With r2SCAN+D3(BJ), we obtain for the (010) face of Ag4SiSe4 (Cm) (thickness t = 13.2 Å) (remark: doubtful: it includes the strain energy of another functional's geometry) an E_surf of 0.44 J m⁻².
Calculations on the (10-10) face of Mg3La3PdAu2 (P-62m) (thickness t = 6.7 Å) with MACE-MPA-0 (machine-learned potential) yield an E_surf of 0.81 J m⁻².
Calculations on the (11-20) surface of UCu2P2 (P-3m1) (7.7 Å film) with HSE06 (remark: doubtful: it includes the strain energy of another functional's geometry) yield an E_surf of 1.10 J m⁻².
Calculations on the (110) face of Hf3TaNi2 (Fmm2) (thickness t = 8.8 Å) with SevenNet-l3i5 (machine-learned potential) yield an E_surf of 1.46 J m⁻².
With r2SCAN+rVV10, we obtain for the (100) face of MoPtNi2 (I-4m2) (thickness t = 3.6 Å) an E_surf of 3.00 J m⁻².
Calculations on the (010) face of Hf2Co4Ga3 (C2/m) (thickness t = 8.6 Å) with r²SCAN (remark: doubtful: it includes the strain energy of another functional's geometry) yield an E_surf of 1.76 J m⁻².
Calculations on the (11-20) surface of CsRbLa2O4 (P-6m2) (5.6 Å film) with r2SCAN+D4 yield an E_surf of 0.86 J m⁻².
Calculations on the (101) surface of V8Au (I4/mmm) (5.8 Å film) with HSE06 (remark: doubtful: it includes the strain energy of another functional's geometry) yield an E_surf of 2.65 J m⁻².
Calculations on the (100) surface of Hf2CoGe2 (P4/mbm) (6.2 Å film) with MACE-MPA-0 (machine-learned potential) yield an E_surf of 1.50 J m⁻².
Calculations on the (10-10) face of MgHfAs2 (R-3m) (thickness t = 4.4 Å) with r²SCAN (remark: doubtful: it includes the strain energy of another functional's geometry) yield an E_surf of 1.00 J m⁻².
Calculations on the (10-10) surface of NiPtBi2 (P-3m1) (11.1 Å film) with r²SCAN yield an E_surf of 0.68 J m⁻².
Calculations on the (11-20) face of CoAs2O6 (P-31m) (thickness t = 7.2 Å) with r²SCAN (remark: not the ground state) yield an E_surf of 1.36 J m⁻².
With r²SCAN, we obtain for the (010) face of Cu2HgGeS3Te (Cm) (thickness t = 4.0 Å) an E_surf of 0.41 J m⁻².
Calculations on the (100) face of SrAu3Si2 (C2/m) (thickness t = 21.9 Å) with HSE06 (remark: doubtful: it includes the strain energy of another functional's geometry) yield an E_surf of 0.82 J m⁻².
Calculations on the (10-11) face of U2PN2 (P-3m1) (thickness t = 11.6 Å) with PBEsol+SOC (remark: doubtful) yield an E_surf of 2.10 J m⁻².
Calculations on the (11-20) face of HfZrBiSb (P-3m1) (thickness t = 6.2 Å) with HSE12s (remark: doubtful: it includes the strain energy of another functional's geometry) yield an E_surf of 1.18 J m⁻².